DFT results

rhombohedral magnesium hexafluorostannate (MgSnF<sub>6</sub>) (R-3, no. 148) by r2SCAN+rVV10, without spin-orbit coupling, over all directions → effective mass of electrons 0.67 mₑ
monoclinic Cu<sub>3</sub>Ga<sub>4</sub>Al<sub>7</sub>O<sub>18</sub> (C2/m, no. 12) by r2SCAN, without spin-orbit coupling, over all directions → effective mass of electrons 0.44 mₑ